DFT results

r²SCAN with HSE06 band edges gives a TiPt8 contact to Ge (001) (remark: this method failed its lab check) a φBn of 0.55 eV and a φBp of 0.10 eV. r²SCAN with HSE06 band edges gives a PdTe contact to GaN (0001) (remark: this method failed its lab check) a φBn of 0.61 eV and a φBp of 2.54 eV.